crystal & symmetry & functional & result \\
\hline
orthorhombic rubidium silver plutonium selenide RbAgPuSe₃ & #63 & r²SCAN+rVV10 shifted to the HSE06 gap & real part of the refractive index for E ∥ a at 589 nm 2.50; refractive index nb at 589 nm 2.56; RI at 589 nm (along c) 2.04 \\
orthorhombic SnGa₂GeS₆ & #43 & r²SCAN+rVV10 shifted to the HSE06 gap & real part of the refractive index for E ∥ a at 589 nm 2.65; refractive index nb at 589 nm 2.73; RI at 589 nm (along c) 2.61 \\
Pb2HgO2I2 & C2/m & r²SCAN shifted to the HSE06 gap with spin–orbit coupling & refractive index at 589 nm for light polarized nearly perpendicular to the ab plane 2.62; refractive index nb at 589 nm 2.73; n(589 nm) at 4° from the a axis 2.93 \\
rhombohedral YCaPS & #160 & r²SCAN shifted to the HSE06 gap & RI at 589 nm (polarization ⊥ c) 3.48; RI at 589 nm (along c) 3.11 \\
Ba2FeTeO6 & I4/mmm & r²SCAN+U shifted to the HSE06 gap & RI at 589 nm (polarization ⊥ c) 2.08; RI at 589 nm (along c) 2.09 \\
orthorhombic strontium hafnium oxide Sr₄Hf₃O₁₀ & #64 & r²SCAN shifted to the HSE06 gap & real part of the refractive index for E ∥ a at 589 nm 1.98; refractive index nb at 589 nm 1.96; RI at 589 nm (along c) 1.96 \\
tetragonal zinc tetraphosphide & #92 & r²SCAN shifted to the HSE06 gap & RI at 589 nm (polarization ⊥ c) 3.99; RI at 589 nm (along c) 3.88 \\
RbAgNpS3 & Cmcm & r²SCAN+rVV10 shifted to the HSE06 gap & real part of the refractive index for E ∥ a at 589 nm 3.06; refractive index nb at 589 nm 2.33; RI at 589 nm (along c) 3.02 \\
trigonal copper(I) hexafluoroarsenate & #163 & r²SCAN shifted to the HSE06 gap & RI at 589 nm (polarization ⊥ c) 1.98; RI at 589 nm (along c) 2.31 \\
monoclinic HgCu₂SiTe₂S₂ & #5 & r²SCAN shifted to the HSE06 gap & refractive index at 589 nm for light polarized nearly perpendicular to the ab plane 3.42; refractive index nb at 589 nm 3.47; n(589 nm) at 8° from the a axis 3.51 \\
monoclinic Ga₂Ag₂Te₃S & #5 & r²SCAN+rVV10 shifted to the HSE06 gap & refractive index at 589 nm nearly normal to the bc plane 3.35; refractive index (589 nm, 7° from c) 3.41; refractive index nb at 589 nm 3.42 \\
monoclinic potassium dicyanamide & #14 & r²SCAN shifted to the HSE06 gap & n(589 nm) at 20° from the a axis 1.47; refractive index nb at 589 nm 1.79; refractive index (589 nm, 25° from c) 2.08 \\
monoclinic CaMgTe₂O₆ & #15 & r²SCAN shifted to the HSE06 gap & n(589 nm) at 26° from the a axis 1.84; refractive index nb at 589 nm 1.86; refractive index (589 nm, 52° from c) 1.95 \\
tetragonal Mg₄P₂O & #139 & r²SCAN shifted to the HSE06 gap & RI at 589 nm (polarization ⊥ c) 2.90; RI at 589 nm (along c) 2.89 \\
triclinic Gd₂CuS₂O₁₄Te₂ & #2 & r²SCAN shifted to the HSE06 gap & refractive index (589 nm, 35° from c) 1.75; RI at 589 nm (vibration direction 57° from b) 1.82; n(589 nm) at 9° from the a axis 1.84 \\
triclinic C₁₀H₈Cl₂N₂OSV & #2 & r²SCAN+rVV10 shifted to the HSE06 gap & n(589 nm) at 42° from the a axis 1.76; refractive index (589 nm, 23° from c) 1.89; RI at 589 nm (vibration direction 19° from b) 1.92 \\
monoclinic strontium gallium sulfide Sr₃Ga₂S₆ & #15 & r²SCAN shifted to the HSE06 gap & refractive index (589 nm, 4° from c) 2.22; refractive index nb at 589 nm 2.26; refractive index at 589 nm nearly normal to the bc plane 2.29 \\
RhIrCl6 & C2 & r²SCAN+rVV10 shifted to the HSE06 gap & n(589 nm, E ⊥ ab) 2.22; refractive index nb at 589 nm 2.49; real part of the refractive index for E ∥ a at 589 nm 2.49 \\
rhombohedral InGdPo₂ & #166 & r²SCAN+rVV10 shifted to the HSE06 gap & RI at 589 nm (polarization ⊥ c) 4.63; RI at 589 nm (along c) 4.68 \\
monoclinic yttrium bismuth indium oxide YBi₂InO₆ & #14 & r²SCAN shifted to the HSE06 gap with spin–orbit coupling & refractive index nb at 589 nm 2.38; refractive index (589 nm, 48° from c) 2.42; n(589 nm) at 13° from the a axis 2.46 \\
hexagonal francium thulium oxide FrTmO₂ & #194 & r²SCAN shifted to the HSE06 gap & RI at 589 nm (polarization ⊥ c) 2.04; RI at 589 nm (along c) 1.97 \\
trigonal barium ruthenate & #156 & r²SCAN shifted to the HSE06 gap & RI at 589 nm (polarization ⊥ c) 2.07; RI at 589 nm (along c) 0.91 \\
BaSrMnTe3 & Pnma & r²SCAN+rVV10 shifted to the HSE06 gap & real part of the refractive index for E ∥ a at 589 nm 2.78; refractive index nb at 589 nm 2.83; RI at 589 nm (along c) 2.80 \\
monoclinic thallium silver bismuth chloride TlAgBiCl₆ & #5 & r²SCAN+rVV10 shifted to the HSE06 gap & n(589 nm) at 39° from the a axis 1.29; refractive index nb at 589 nm 1.74; refractive index (589 nm, 35° from c) 1.85 \\
Tl3Mn2PaTe6 & C2/m & r²SCAN+rVV10 shifted to the HSE06 gap & refractive index at 589 nm nearly normal to the bc plane 3.20; refractive index nb at 589 nm 3.31; refractive index (589 nm, 8° from c) 3.83 \\
triclinic Pb₆B₁₀O₂₁ & #2 & r²SCAN shifted to the HSE06 gap & refractive index (589 nm, 21° from c) 1.91; RI at 589 nm (vibration direction 24° from b) 1.97; n(589 nm) at 36° from the a axis 1.98 \\
monoclinic rubidium sodium lead oxide Rb₃NaPbO₄ & #14 & r²SCAN shifted to the HSE06 gap & refractive index (589 nm, 8° from c) 1.83; refractive index at 589 nm nearly normal to the bc plane 1.86; refractive index nb at 589 nm 1.86 \\
trigonal CoAs₂O₆ & #162 & r²SCAN+U shifted to the HSE06 gap & RI at 589 nm (polarization ⊥ c) 2.01; RI at 589 nm (along c) 1.95 \\
orthorhombic SrP₈N₁₄ & #63 & r²SCAN shifted to the HSE06 gap & real part of the refractive index for E ∥ a at 589 nm 1.99; refractive index nb at 589 nm 1.96; RI at 589 nm (along c) 1.99 \\
monoclinic actinium cadmium manganese oxide Ac₂CdMnO₆ & #12 & r²SCAN+U shifted to the HSE06 gap & RI at 589 nm (vibration direction 19° from b) 2.34; n(589 nm) at 33° from the a axis 2.35; refractive index (589 nm, 7° from c) 2.38 \\
orthorhombic calcium copper plutonium oxide CaCuPu₂O₈ & #65 & r²SCAN shifted to the HSE06 gap & real part of the refractive index for E ∥ a at 589 nm 2.70; refractive index nb at 589 nm 2.41; RI at 589 nm (along c) 3.75 \\
In2ZrBr4Cl2 & C2/m & r²SCAN+rVV10 shifted to the HSE06 gap & n(589 nm) at 63° from the a axis 2.30; refractive index nb at 589 nm 2.30; refractive index (589 nm, 25° from c) 2.40 \\